Simulation summary

| formula | space group | case | theory | remark | result |
|---|---|---|---|---|---|
| lithium hafnium tungsten oxide (Li2HfWO6) | R3 | - | SevenNet-0 (machine-learned potential) | without LO-TO splitting | highest phonon wavenumber at q = 0 (without LO–TO splitting) 838 1/cm |
| AgIn intermetallic | P4/mmm | +3.6% equibiaxial strain in (001) | PET-OMat-S (machine-learned potential) | - | lowest zone-centre optic mode frequency (negative when imaginary) 70.76 1/cm |